OFR2 predicts that Ag$_4$La$_5$Si [P4/mmm, #123] has a density of states within about 0.2 eV of the Fermi level of 0.926 states/eV per atom.

hybrid DFT (HSE06) gives MgCaAsO$_4$F [C2/c, #15] a mean electron effective mass of 0.47 electron masses.

DFT (r2SCAN) gives Cd$_2$UO$_5$ [C2/c, #15] ((001) biaxial strain, ε = +1%) a lowest optical phonon at the zone centre (negative if imaginary) of 37.60 cm⁻¹, a mean electronic relative permittivity of 4.509 and a long-wavelength refractive index (mean over directions) of 2.123.

DD-RSH-CAM gives C$_6$H$_9$BrN$_2$Se$_2$ [C2/c, #15] (fixed C$_6$H$_9$BrN$_2$S$_2$ cell) a computed band gap of 4.9 eV.

DFT (r2SCAN) predicts that Sn$_2$TiWSe$_8$ [C2/m, #12] has a lattice constant a of 13.07 Å, a lattice constant b of 7.821 Å, a lattice constant c of 7.205 Å, a density of 5.925 g/cm³, a mean distance to the nearest neighbour of 2.582 Å and a β of the conventional cell of 123.1 °.

PBEsol+DMFT gives FeCo3Si2 [C2/m] (C2/m order with 41% unlike pairs) a largest lasting moment of a d shell in the paramagnet of 0.758 μB, a largest instantaneous moment of a d shell of 1.728 μB and a mass enhancement of the quasiparticles of 1.868.

DFT-PBEsol gives Fe$_5$Mn$_2$Ti [I4/mmm, #139] (remark: doubtful) a volume of 11 Å³ per atom.

r²SCAN+D3(BJ) gives Cl (elemental chlorine) [Pbca, #61] (at 2 GPa) a mean electron effective mass of 1.24 electron masses.

DFT (LDA) gives CrWN2 [Cm] a net magnetic moment of 0.0 μB per atom.

MACE-MPA-0 (machine-learned potential) gives Ga$_6$NiLi [P4/mmm, #123] a lowest optical phonon at the zone centre (negative if imaginary) of -68.00 cm⁻¹.

PET-OMat-S (machine-learned potential) gives ordered Mg$_{0.5}$Zn$_{0.5}$S$_{0.75}$Se$_{0.25}$ [R$\bar{3}$m, #166] a volume of 18 Å³ per atom.

MACE-MPA-0+D3(BJ) (machine-learned potential) predicts that ZrBi$_2$PbO$_6$ [R3, #146] has a volume of 16 Å³ per atom.